DFT results

Formula & Symmetry & System & Method & Remark & Result \\
\hline
spinel CdGa$_{2}$O$_{4}$ & - & - & DFT (PBEsol) & without LO-TO splitting & highest-frequency Γ mode without LO–TO splitting 692 1/cm \\
Ti$_{3}$Cd & P6$_{3}$/mmc & - & DFT (PBEsol) & - & D(E) averaged from about 0.2 eV below to about 0.2 eV above E$_{F}$ 1.598 states/eV per atom \\
Mo$_{2}$CoPt$_{5}$ & Amm2 & - & EAM (force field) & - & K$_{0}$ 218 GPa \\
Sn$_{2}$O$_{3}$ & P2$_{1}$/c & -0.75% isotropic strain within the (001) plane & DFT (PBEsol) & - & E$_{strained}$ − E$_{unstrained}$ 0.993 meV/atom; mean in-plane normal stress in the tension-positive convention -1.526 GPa \\
InAl$_{3}$Sb$_{2}$As$_{2}$ & R3m & - & hybrid DFT (HSE06) & - & formation energy per atom -0.4 eV per atom \\
WVSi$_{4}$ & P4/nmm & - & PET-OMat-S (machine-learned potential) & - & K$_{0}$ 189 GPa \\
GaAlAsSb & Pmc2$_{1}$ & +1% isotropic strain within the (100) plane & PET-MAD-S 1.6+D3(BJ) (machine-learned potential) & - & wavenumber of the lowest-lying optical phonon at the Brillouin zone centre (negative if imaginary) 56.88 1/cm \\
CaCuAl$_{6}$ & P4/mmm & - & vdW-DF-cx & - & formation energy per atom -0.2 eV per atom \\